Simulation summary

Calculations on orthorhombic Hf3TiSn2 (Fmm2, no. 42) with PBEsol yield a density of states within about 0.2 eV of the Fermi level of 0.420 states/eV per atom, a shear modulus (Hill average) of 64.59 GPa, a Young's modulus (Hill average) of 164.2 GPa, a Poisson's ratio (Hill average) of 0.271, a longitudinal speed of sound in a polycrystal of 4.351 km/s and a transverse speed of sound in a polycrystal of 2.439 km/s.
Calculations on monoclinic FrCs2I2Br (Cm, no. 8) with PBEsol yield a lowest optical phonon at the zone centre (negative if imaginary) of 21.82 cm⁻¹, a mean electronic relative permittivity of 2.851 and a long-wavelength refractive index (mean over directions) of 1.688.
With HSE06, we obtain for orthorhombic TiTa2C3 (Immm, no. 71) a density of states within about 0.2 eV of the Fermi level of 0.248 states/eV per atom.
Calculations on orthorhombic NbSi2C3 (Imm2, no. 44) with RPA@r2SCAN yield an energy of formation of 0.1 eV/atom.
Calculations on orthorhombic Ba2MgInZn2Ga4 (C222, no. 21) (-0.5% biaxial strain in the (001) plane) with r2SCAN+rVV10+SOC yield a volume of 23 Å³/atom.
With MACE-MPA-0 (machine-learned potential), we obtain for hexagonal ZrPdSn (P6_3mc, no. 186) a bulk modulus of 101 GPa.
With PBEsol, we obtain for tetragonal VNb2CN2 (I4/mmm, no. 139) a density of states within about 0.2 eV of the Fermi level of 0.571 states/eV per atom, a shear modulus (Hill average) of 155.6 GPa, a Young's modulus (Hill average) of 391.6 GPa, an elastic constant C11 of 570.4 GPa, an elastic constant C12 of 276.9 GPa and an elastic constant C13 of 110.2 GPa.
With r2SCAN+D4, we obtain for Sr4BiTe2Br (I4/mmm) (remark: without LO-TO splitting) a top optical phonon of 130 cm-1.
With PBEsol, we obtain for monoclinic Hf3NbPd8 (C2/m, no. 12) (on the lattice of NbV3Pd8) a lowest optical phonon at the zone centre (negative if imaginary) of 101.7 cm⁻¹.
Calculations on tetragonal Fr2NbSeBr5 (I4mm, no. 107) with PET-MAD-S 1.6 (machine-learned potential) yield an energy of formation of -1.6 eV/atom.
Calculations on orthorhombic Ag2BrCl (Cmmm, no. 65) with PBEsol yield a mean distance from Br to its 4 nearest neighbours of 2.660 Å.
With PBEsol, we obtain for cubic YAlF6 (Fm-3m, no. 225) an energy of formation of -3.8 eV/atom.
With optB88-vdW, we obtain for rhombohedral Ca2PCl (R-3m, no. 166) (remark: doubtful) a mean electron mass of 0.37 m_e.
With HSE12s, we obtain for hexagonal W2AlC (P6_3/mmc, no. 194) a volume of 13 Å³/atom.
With PBEsol, we obtain for Ba2Pt2Zn (R-3m) a lowest optical phonon at the zone centre (negative if imaginary) of 48.52 cm⁻¹.
Calculations on tetragonal Hf4Sb3AsBi4 (I4mm, no. 107) with PBEsol yield a volume of 25 Å³/atom.